DFT results

amorphous Si₃N₄ with NH₂ and NH surface densities of 4.3 and 4.3 nm⁻², respectively, surface N atom (bonded to H and Si, and to Hf of the adsorbate; 0.9 Å below the adsorbate-free surface's top heavy atom) beside the adsorbed product of the step N-H* + HfCl4 → N-HfCl3* + HCl, coverage = 0.86/nm2
functional: PBEsol ΔSCF on r2SCAN+rVV10 geometries
remark: its lab check passed, but had no case like this; one small patch, and a learned potential made the glass; the surface is metastable, as it has a lower form; the product may have lower forms
N 1s core ionization energy (relative to the vacuum level of the surface with no adsorbate, calibrated using one experimental peak): 401.07 eV
nitrogen 1s core-electron binding energy shift (ΔCEBE) from the same level in the substrate: -0.10 eV

α-cristobalite SiO2(101) with 4.9 single silanols per nm², N atom (in C7H12HfNS; bonded to 2 C and Hf) of the adsorbed product of the step O-Hf(C5H5)(NMe2)2* + H2S → O-Hf(C5H5)(NMe2)(SH)* + HNMe2 (earlier: HfCp(NMe2)3 binds at O-H and loses NMe2 as HNMe2), coverage 0.61 per nm²
functional: HSE06 ΔSCF on r2SCAN+rVV10 geometries
remark: its lab check passed, but had no case like this; the product may have lower forms
N 1s core ionization energy (relative to the vacuum level of the surface with no adsorbate, calibrated using one experimental peak): 403.46 eV